Calculated properties

| crystal | space group | system | functional | remark | result |
|---|---|---|---|---|---|
| amorphous In-Ga-Zn oxide (In:Ga:Zn = 1:2:1) | - | O atom (bonded to 1 In and 2 Ga; 2.59 Å from the defect) at interstitial H (charge -1; as H on metal; nearest metals Ga at 1.6 Å, Ga at 1.8 Å, Ga at 2.8 Å, In at 3.0 Å and Ga at 3.2 Å) | LAK on r2SCAN geometries | such values missed their lab check; a learned potential made the glass; usually not the lowest form at this charge | oxygen-17 quadrupolar coupling C_Q 3.62 MHz |
| near-interface oxygen interstitial in SiO2/4H-SiC(1-100) | - | 5.5 Å into the 4H-SiC from interface 2, bonded to 1 C + 1 Si at charge 0, bonded to 4 Si at charge -2 | HISS | one site in one model; a metastable level in HSE06; its depth differs with its charge; the same calculation in HSE06 missed its lab check | position of the -1/-2 charge transition level relative to the valence-band maximum of 4H-SiC 1.95 eV |
| gaseous CoCp(CO)(NMe3) | - | name: carbonyl(cyclopentadienyl)(trimethylamine)cobalt | r2SCAN-D4//ωB97X-D3(BJ) | not checked against measurements; a ground state's spin is unsure | vertical IP 5.98 eV; adiabatic ionization potential 5.58 eV; AEA to a weakly bound anionic complex of fragments 0.69 eV |
| CH3 adsorbate on the Al3Sc(111) slab with mixed Al–Sc termination and a pre-existing I adlayer of 5.2 atoms/nm² | - | 1.16 nm² cell | r2SCAN+rVV10//rev-vdW-DF2 | the same calculation in rev-vdW-DF2 missed its lab check on clean surfaces | energy of adsorption (negative = exothermic) -1.77 eV; adsorption energy penalty vs. the clean surface (positive = weaker binding) 0.30 eV |
| amorphous In-Ga-Zn-O (In:Ga:Zn = 2:1:3) | - | O atom (of a hydroxyl; neighbours Zn at 2.06 Å (which has 4 O), In at 2.17 Å (5 O), In at 2.50 Å (6 O); H at 0.985 Å; 0.98 Å from the defect) at two interstitial H from a split H2 (charge 0; as one H on metal and a hydroxyl; the metals nearest to either H are Zn at 1.7 Å, Zn at 1.8 Å, Zn at 2.2 Å, In at 2.6 Å and In at 2.8 Å) | r2SCAN | such values missed their lab check; a learned potential made the glass | oxygen-17 quadrupolar coupling C_Q -4.71 MHz; quadrupolar asymmetry 0.42 |
| one S atom on free-standing monolayer 1H-WS2 with two S vacancies, one in each face and as close as they can be | - | at the transition state for passing through | r2SCAN+rVV10 | bonds of the sheet break open; changing places with one of the sheet's atoms may be far easier | highest harmonic vibrational frequency of the guest (sheet fixed) 518 cm⁻¹; 2nd highest harmonic vibrational frequency of the guest (sheet fixed) 517 cm⁻¹; frozen-sheet harmonic wavenumber, 3rd highest guest mode, signed (negative for imaginary) -172 cm⁻¹ |
| bare monoclinic ZrO2(-111) | - | reaction AlMe2(OiPr) → AlMe(OiPr)* + Me* (dissociative adsorption), 1.33 nm² cell | r2SCAN+rVV10 | - | highest occupied orbital energy E_HOMO of the unreacted slab (vacuum level at zero) -6.88 eV; vacuum-aligned lowest empty level of the slab before the surface reaction -2.72 eV; change in outward electric dipole moment per cell on forming the activated complex from the unreacted surface 0.07 e Å |
| ScF3(s) | Pm-3m | etch reaction ScF3(s) + DME(g) → ScF3(DME)(g) (DME = 1,2-dimethoxyethane) | rev-vdW-DF2//r2SCAN+rVV10 | only r2SCAN+rVV10 has a lab check's verdict | overall ΔE per removed atom 1.48 eV |